Computed values

Within DFT (r2SCAN), HoAl (space group Pbcm) is found to have a resistivity–mean free path product along the worst axis of 46.9 ×10⁻¹⁶ Ω m². Within DFT (r2SCAN), Y₄Zn₅Ge₆ (space group Cmc2₁) is found to have a resistivity–mean free path product along the worst axis of 217 ×10⁻¹⁶ Ω m². La₅RhSe₄ (space group I4/mmm) was studied in r²SCAN+rVV10, where its resistivity–mean free path product along the worst axis equals 40.7 ×10⁻¹⁶ Ω m². La₂Pd₄Zn₃Ga (space group P4̄m2) was studied in DFT (r2SCAN), where its resistivity–mean free path product along the worst axis equals 29.2 ×10⁻¹⁶ Ω m². Within DFT (r2SCAN), TiMn₂Pd₈ (space group C2/m) is found to have a resistivity–mean free path product along the worst axis of 33.7 ×10⁻¹⁶ Ω m². Within DFT (r2SCAN), Ba₂Pt₂In₃Sn (space group Cm) is found to have a resistivity–mean free path product along the worst axis of 26.3 ×10⁻¹⁶ Ω m². Within r²SCAN+rVV10, La₆SbAs₅ (space group C2/m) is found to have a resistivity–mean free path product along the worst axis of 666 ×10⁻¹⁶ Ω m². TaS₅ (space group P2₁/m) was studied in r²SCAN+rVV10, where its resistivity–mean free path product along the worst axis equals 312 ×10⁻¹⁶ Ω m². Within DFT (r2SCAN), Sc₇Mg (space group I4mm) is found to have a resistivity–mean free path product along the worst axis of 38.4 ×10⁻¹⁶ Ω m². La2Ni3AgSi4 (space group P-4m2) was studied in DFT (r2SCAN), where its resistivity–mean free path product along the worst axis equals 23.3 ×10⁻¹⁶ Ω m². Within DFT (r2SCAN), Cu2Au8Al (space group C2/m) is found to have a resistivity–mean free path product along the worst axis of 11.6 ×10⁻¹⁶ Ω m². Within DFT (r2SCAN), MgZr₂N₃ (space group Pnma) is found to have a resistivity–mean free path product along the worst axis of 24.9 ×10⁻¹⁶ Ω m². Pt₃RhTe₈ (space group C2/m) was studied in r²SCAN+rVV10, where its resistivity–mean free path product along the worst axis equals 47.4 ×10⁻¹⁶ Ω m². Within DFT (r2SCAN), Mg(NO₃)₃ (space group Cc) is found to have a resistivity–mean free path product along the worst axis of 807 ×10⁻¹⁶ Ω m² and a transport spin polarization of -100 %. Within DFT (r2SCAN), MgNi6Si6 (space group P6/mmm) is found to have a resistivity–mean free path product along the worst axis of 25.0 ×10⁻¹⁶ Ω m². BaCuAs2 (space group Cmcm) was studied in DFT (r2SCAN), where its resistivity–mean free path product along the worst axis equals 260 ×10⁻¹⁶ Ω m².